r2SCAN meta-GGA predicts that the (111) surface of Ti6Sn2O (Fm-3m) (9.5 Å film) has a surface formation energy of 1.69 J/m^2.
r2SCANh gives ordered Mg0.5Zn0.5HfN2 (C2) (remark: doubtful: it includes the strain energy of another functional's geometry) an energy of mixing ΔE_mix (reference states: ZnHfN2 and MgHfN2, both in space group I-42d) of 0.769 meV per atom.
mBEEF gives the Pb3SSeTe(110) surface (P2_1/m) (7.7 Å film) a CBM depth below vacuum of 3.55 eV.
vdW-DF-C09 gives a neutral V_Sr center in SrPtAl6 (P4/mmm) (32-atom cell) a density of states N(E) averaged over approximately EF ± 0.4 eV of 0.323 states/eV per atom.
vdW-DF3-opt1 predicts that Rh substituting for Sn in Au5Sn (R32) (25% Rh) has a density of states N(E) averaged over approximately EF ± 0.4 eV of 0.381 states/eV per atom.
PET-OMat-S (machine-learned potential) gives a neutral V_Nd center in NdNi2B2C (I4/mmm) (30-atom cell, from the pure elements) a formation energy E_f of 4.23 eV.
DFT (PBEsol) predicts that the CaCo2As2(100) surface (P4/nmm) (8.1 Å film) has a density of states N(E) averaged over approximately EF ± 0.2 eV of 0.844 states/eV per atom and a maximum local spin moment of 0.000 μB.
r2SCAN meta-GGA predicts that Sb substituting for Sn in Ba2Sr3Ga5Sn (P-6m2) (1 in 4) (remark: doubtful) has a density of states N(E) averaged over approximately EF ± 0.4 eV of 0.266 states/eV per atom.
DFT-LDA predicts that the Ti3Nb2Ru5(110) surface (P4/mmm) (4.3 Å film) (remark: doubtful) has a density of states N(E) averaged over approximately EF ± 0.2 eV of 0.657 states/eV per atom.
DSH predicts that Ga3Al4N7 (Cm) has a calculated maximum gap around the Fermi energy of 4.966 eV and a calculated energy gap between occupied and unoccupied states of 4.966 eV.
r2SCAN+rVV10 predicts that the Nb5CrMn4(101) surface (P4/mmm) (11.9 Å film) has a density of states N(E) averaged over approximately EF ± 0.2 eV of 0.580 states/eV per atom, an electron spin polarization in an energy window around EF of -4.89 % and a maximum local spin moment of 4.090 μB.
r2SCAN meta-GGA gives La2Ni3Ga2 (P2_1/m) a lattice constant a of 4.105 Å, a lattice constant b of 7.028 Å and a c-axis lattice parameter of 9.242 Å.
HSE06 hybrid DFT gives Hf2TiNi4Si4 (Immm) a density of states N(E) averaged over approximately EF ± 0.4 eV of 0.247 states/eV per atom.
DFT-LDA predicts that the IrNi5Zn4(101) surface (P4/mmm) (10.4 Å film) has a WF of 4.07 eV.
r2SCAN+D3(BJ)-ATM predicts that a neutral V_Cd center (site 1 of 6) in ordered CdS0.875Se0.125 (Pmm2) (32-atom cell, from the pure elements) has a formation energy E_f of 4.42 eV.
DFT (PBEsol) predicts that the (100) surface of VWRu (P4/nmm) (7.6 Å film) has a surface formation energy of 3.36 J/m^2.
r2SCANh predicts that a neutral V_O center (next to 3 In and 1 Mg) in ordered Mg0.5Cd0.5In2O4 (R3m) (28-atom cell) has a calculated maximum gap around the Fermi energy of 0.863 eV and a calculated energy gap between occupied and unoccupied states of 0.863 eV.
HSE06 hybrid DFT gives a neutral Mg vacancy in MgZrCu4 (F-43m) (24-atom cell, from the pure elements) (remark: doubtful: it includes the strain energy of another functional's geometry) a formation energy E_f of 1.61 eV.
DFT (PBEsol) gives the MnAu4Ag(101) surface (P4/mmm) (6.3 Å film) (remark: not the ground state) a density of states N(E) averaged over approximately EF ± 0.2 eV of 0.365 states/eV per atom, an electron spin polarization in an energy window around EF of -20.80 % and a maximum local spin moment of 4.105 μB.
r2SCAN-L gives a neutral V_Cu center (site 2 of 2) in Ti2RhPtCu2Al2 (P-4m2) (32-atom cell) a density of states N(E) averaged over approximately EF ± 0.4 eV of 0.612 states/eV per atom.
DFT (PBEsol) gives the (10-10) surface of In5Sn (R32) (8.2 Å film) (remark: doubtful) a density of states N(E) averaged over approximately EF ± 0.2 eV of 0.483 states/eV per atom.
HSEsol gives potassium tetrachloroferrate(III) (P2_1/c) a calculated band gap Eg of 3.59 eV.
r2SCAN meta-GGA gives Nb2FeGa3 (P63/mmc) (remark: doubtful: it includes the strain energy of another functional's geometry) a formation energy of -0.30 eV atom⁻¹.
HSE06 hybrid DFT gives Al substituting for In (site 1 of 3) in Pt3In2 (P63/mmc) (1 in 16) (remark: doubtful) a density of states N(E) averaged over approximately EF ± 0.4 eV of 0.155 states/eV per atom.
r2SCAN+D3(BJ)-ATM predicts that a neutral V_Zn center (site 4 of 4) in Rh2PdZn9 (P4/mmm) (48-atom cell) has a density of states N(E) averaged over approximately EF ± 0.4 eV of 0.379 states/eV per atom.
r2SCAN+D3(BJ) predicts that Y4CS3 (I4/mmm) has a V/N of 19.9 Å3/atom.
r2SCAN meta-GGA gives Li6Ba4TaNbN8 (C2) a hole effective mass (harmonic mean over directions) of 1.822 m₀ and an energy of mixing ΔE_mix (reference states: Li3Ba2TaN4 and Li3Ba2NbN4, both in space group C2/c) of -0.012 meV per atom.
HSE06 hybrid DFT predicts that the BaWN3(010) surface (C2/m) (7.7 Å film) has a nearest-neighbor distance averaged over all atoms of 1.871 Å, a distance between the top and bottom atomic planes of the slab of 6.191 Å and a shortest interatomic distance of 1.300 Å.
r2SCAN meta-GGA predicts that the TiVRhGa(110) surface (F-43m) (4.3 Å film) has a nearest-neighbor distance averaged over all atoms of 2.476 Å, a distance between the top and bottom atomic planes of the slab of 2.332 Å and a shortest interatomic distance of 2.381 Å.
DFT-LDA predicts that the (100) surface of TiV3 (P4/nmm) (7.5 Å film) has a density of states N(E) averaged over approximately EF ± 0.2 eV of 1.297 states/eV per atom.
r2SCAN meta-GGA predicts that Sc2NO (R-3m) has a density of states N(E) averaged over approximately EF ± 0.4 eV of 0.257 states/eV per atom.
HSE06 hybrid DFT gives Zn substituting for Li (site 1 of 2) in NaLi2InF6 (R3) (1 in 8) a substitutional energy of 4.40 eV.